Computed values

| compound | symmetry | theory | remark | result |
|---|---|---|---|---|
| AgCr2N | #59 | PBEsol | not the ground state | density 8.022 g/cm^3; average nearest-neighbor distance 2.136 Å; cell parameter a 2.895 Å; unit-cell parameter b 3.852 Å; unit-cell parameter c 8.384 Å; mean Ag-site bond distance (CN = 12) 2.835 Å |
| VTiZr2S8 | #164 | rev-vdW-DF2 | - | atomic volume 20.1 A^3/atom |
| Cr3BP | #63 | PBEsol+DMFT | - | long-time d-shell moment in the paramagnet (maximum over sites) 0.473 Bohr magnetons; highest instantaneous on-site magnetic moment of the d electrons 1.972 Bohr magnetons; m*/m_band 1.467 |
| VRbN2 | #227 | HSE06 | without LO-TO splitting | highest-frequency Γ mode without LO–TO splitting 1114 1/cm |